DFT results

Formula; System; Functional; Remark; Change in the electrostatic potential step (vacuum above minus below) [V]
monolayer WSe2 on a polar monolayer of α-In2Se3-type In2S3; 2×2 on √3×√3 cells, rotated by 30°, the polar layer strained to fit, as the polar layer's dipole switches from away from WSe2 to toward it; rev-vdW-DF2; "not checked against measurements; rough, as the gap is nearly or fully closed"; 2.461